palladium(II) bromide (PdBr₂) in C2/c, #15 by r2SCAN+rVV10 -> computed bandgap 0.72 eV
BiSbSeTe2, sheet, two layers, turned 180°, Te over Se by HSE03 -> computed bandgap 0.75 eV
Hf2ZrSnH8 in R-3m, 2 + 2 superlattice by PET-MAD-S 1.6 (machine-learned potential) -> volume per atom 10.1 Å^3/atom
bismuth telluride (Bi₂Te₃), 2D form, double layer, interlayer rotation 180°, Te–Te eclipsed across the interface by r2SCAN+rVV10 -> ionisation energy 5.47 eV
In₂GaAlP₄ in Pmm2, #25 by PBEsol -> unit-cell edge length a 3.998 Å, cell parameter along the b axis 7.996 Å, lattice parameter c 5.670 Å, mass per unit volume 4.126 g/cc, average nearest-neighbour interatomic distance 2.416 Å, average distance d_avg from P to the 4 nearest atoms 2.452 Å
TiNbMo₂ in C2/m, #12 by PBE -> volume per atom 16.4 Å^3/atom
PtPdSi₂ in P2₁/m, #11 by PBEsol (remark: doubtful: it includes the strain energy of another functional's geometry) -> ΔHf -0.68 eV per atom
TiMoSe₂S₂ in P3m1, #156, superlattice with a 4 + 4 repeat by PBE+D3(BJ) -> volume per atom 19.0 Å^3/atom